DFT results

rev-vdW-DF2 predicts that a SnSe₂-supported ZrSSe layer (S-Zr-Se bottom to top) in AbC AbC registry (stacking sequence read from the bottom up, capital letters denote anions, lattice-matched by strain) (remark: not checked against measurements) has an electrostatic potential step (vacuum above minus below) of -31.4 mV, an interlayer shear mode of rigid layers of 15.4 cm-1 and an interlayer breathing mode of rigid layers of 31.8 cm-1.
HSE06-D3(BJ) on r2SCAN+rVV10 geometries gives a bilayer of WSiGeN4 (N-Ge-N-W-N-Si-N from the bottom) on MoSi2N4 midway between AbBcBbA BcCaCcB and AbBcBbA CaAbAaC stacking (stacking sequence read from the bottom up, capital letters denote anions, lattice-matched by strain) (remark: not checked against measurements) an electrostatic potential step (vacuum above minus below) of 576.0 mV.
optB86b-vdW gives a bilayer of H-MoSeTe (Se-Mo-Te from the bottom) in AbA BaB stacking (stacking notation starts at the bottom, capitals mark anions) (remark: not checked against measurements) an electrostatic potential step (vacuum above minus below) of 1291.5 mV, an interlayer shear mode of rigid layers of 17.6 cm-1 and an interlayer breathing mode of rigid layers of 28.6 cm-1.
rev-vdW-DF2 gives an antiparallel bilayer of CdI₂-type ZnI₂ with AbC AcB stacking (stacking notation starts at the bottom, capitals mark anions) (remark: not checked against measurements) an electrostatic potential step (vacuum above minus below) of 8.8 mV, an interlayer shear mode of rigid layers of 12.4 cm-1, an interlayer breathing mode of rigid layers of 24.0 cm-1 and a mean electrostatic potential at the upper layer's atoms minus the lower's of 9.2 mV.
rev-vdW-DF2 predicts that a bilayer of ZrSSe (Se-Zr-S from the bottom) on HfSe2 midway between AbC AcB and AbC BaC stacking (sites lettered from the bottom, anions in capitals, strained to a common lattice) (remark: not checked against measurements) has an electrostatic potential step (vacuum above minus below) of 6.2 mV.
HSE06-D3(BJ) on r2SCAN+rVV10 geometries predicts that a HfS₂-supported PtSSe layer (S-Pt-Se bottom to top) in AbC AbC registry (stacking sequence read from the bottom up, capital letters denote anions, lattice-matched by strain) (remark: not checked against measurements) has an electrostatic potential step (vacuum above minus below) of 642.6 mV.
optB86b-vdW predicts that a parallel bilayer of H-WTe2 on PtS2 midway between AbC AbA and AbC BcB stacking (sites lettered from the bottom, anions in capitals, strained to a common lattice) (remark: not checked against measurements) has an electrostatic potential step (vacuum above minus below) of 347.1 mV.
rev-vdW-DF2 predicts that a bilayer of GaSe-type GaInS2 (S-Ga-In-S from the bottom) on SnSe2 in AbC CaaC stacking (stacking sequence read from the bottom up, capital letters denote anions, lattice-matched by strain) (remark: not checked against measurements) has an electrostatic potential step (vacuum above minus below) of -218.9 mV.
rev-vdW-DF2 gives a bilayer of BiTeCl (Te-Bi-Cl from the bottom) on BiTeCl (Cl-Bi-Te from the bottom) in AcB CaB stacking (sites lettered from the bottom, anions in capitals) (remark: not checked against measurements) an electrostatic potential step (vacuum above minus below) of -43.4 mV, an interlayer shear mode of rigid layers of 14.3 cm-1, an interlayer breathing mode of rigid layers of 24.1 cm-1 and a mean electrostatic potential at the upper layer's atoms minus the lower's of -44.9 mV.
rev-vdW-DF2 in Quantum ESPRESSO on VASP's geometries gives parallel-stacked CdI₂-type ZnBr₂-on-SnSe₂ bilayer, AbC AbC (stacking sequence read from the bottom up, capital letters denote anions, lattice-matched by strain) (remark: not checked against measurements) an electrostatic potential step (vacuum above minus below) of 114.2 mV.
rev-vdW-DF2 gives a bilayer of SnSSe (S-Sn-Se from the bottom) on PtSe₂ in AbC BaC stacking (stacking sequence read from the bottom up, capital letters denote anions, lattice-matched by strain) (remark: not checked against measurements) an electrostatic potential step (vacuum above minus below) of 180.8 mV, an interlayer shear mode of rigid layers of 16.8 cm-1 and an interlayer breathing mode of rigid layers of 28.5 cm-1.
rev-vdW-DF2 gives a parallel bilayer of GaSe in AbbA BccB stacking (under a vertical pressure of 2 GPa, sites lettered from the bottom, anions in capitals) (remark: not checked against measurements) an electrostatic potential step (vacuum above minus below) of -40.7 mV, an interlayer shear mode of rigid layers of 19.6 cm-1, an interlayer breathing mode of rigid layers of 36.4 cm-1 and a mean electrostatic potential at the upper layer's atoms minus the lower's of -42.2 mV.
HSE06-D3(BJ) on r2SCAN+rVV10 geometries predicts that an untwisted (0°) GaS bilayer with AbbA BccB interlayer registry (ε_xx = ε_yy = -4%, atomic planes listed from the bottom, A/B/C for anions and a/b/c for cations) (remark: not checked against measurements) has an electrostatic potential step (vacuum above minus below) of -10.2 mV.
optB86b-vdW gives a bilayer of GaSe-type Ga2SSe (Se-Ga-Ga-S from the bottom) on PtSe2 midway between AbC AccA and AbC BaaB stacking (sites lettered from the bottom, anions in capitals, strained to a common lattice) (remark: not checked against measurements) an electrostatic potential step (vacuum above minus below) of -101.8 mV.
optB86b-vdW predicts that a bilayer of PtSSe (Se-Pt-S from the bottom) on PtS₂ in AbC CaB stacking (stacking sequence read from the bottom up, capital letters denote anions, lattice-matched by strain) (remark: not checked against measurements) has an electrostatic potential step (vacuum above minus below) of -619.0 mV.
rev-vdW-DF2 predicts that a bilayer of boron phosphide on MoSSe (Se-Mo-S from the bottom) in AbA Cb stacking (stacking sequence read from the bottom up, capital letters denote anions, lattice-matched by strain) (remark: not checked against measurements) has an electrostatic potential step (vacuum above minus below) of -438.8 mV, an interlayer shear mode of rigid layers of 30.3 cm-1 and an interlayer breathing mode of rigid layers of 59.1 cm-1.